DFT results

| Formula | Symmetry | Case | Method | Remark | Result |
|---|---|---|---|---|---|
| H4MgCdO4 | C2/m | - | r2SCAN+D3(BJ) | - | avg. interlayer spacing 4.569 angstrom |
| VPtSi (vanadium platinum silicide) | - | (110) surface slab, slab thickness of about 8 Å, indexed in the ordered cell, Si atoms nearest the surface replaced with Pb | DFT (PBEsol) | - | electron affinity χ 4.46 eV |
| Ni-Al compound NiAl3 | R-3m, rhombohedral | (11-20) facet, 4.2 Å slab | vdW-DF-cx | - | density of states within about 0.2 eV of the Fermi energy 0.635 states/eV per atom |
| MgSn2O3 (magnesium tin oxide) | C2/m, monoclinic | - | PBE+D3(BJ) | - | electron band mass 0.50 m_0 |
| Al2AsP | Pmc21 | (010) surface, 20.4 Å film | DFT (PBEsol) | - | IP 5.38 eV |
| CuAl7 | C2/m | Si substituting for Al (site 1 of 4), 1 in 21 | PET-MAD-S 1.6 (machine-learned potential) | - | energy of substitution 0.53 eV |
| sanmartinite (WZnO4) | - | neutral O interstitial, supercell size: 24 atoms | DFT (PBE) | - | largest displacement of a host atom 0.641 angstrom |
| wurtzite MgTe | P63mc | (11-20) surface, 13.8 Å film | r2SCAN+D4 | - | IP 6.16 eV |
| SnSSe | P3m1, trigonal | two-dimensional (2D) nanosheet, thickness of 3 layers | DFT-LDA | doubtful | IP 6.37 eV |
| AsPS3 | P2_1/c, monoclinic | - | PBE+D3(BJ) | - | E_f -0.23 eV atom⁻¹ |
| MgHg2STe2 | P3m1 | V substituting for Mg, 1 in 4 | HSE06 hybrid DFT | doubtful: the moment doesn't fit the electron count, so bands are partly filled on this k-mesh | calculated E_LUMO − E_HOMO 0.000 eV; total spin magnetic moment of the cell 2.5 μB; maximum atom-resolved spin moment 2.308 μB |
| GeSi11 | P3m1, trigonal | neutral Ge interstitial, supercell size: 48 atoms | MS2 | - | calculated E_LUMO − E_HOMO 0.000 eV |